Computed values

Compound  Case  Theory  Remark  ⁶⁷Zn quadrupolar coupling constant C_Q [MHz]
amorphous InGaZnO4 (cooled at 3 K/ps)  Zn atom (bonded to 4 O at 1.90 to 2.11 Å), defect-free, quenched sample 1  LAK on r2SCAN geometries  such values missed their lab check; a learned potential made the glass  25.9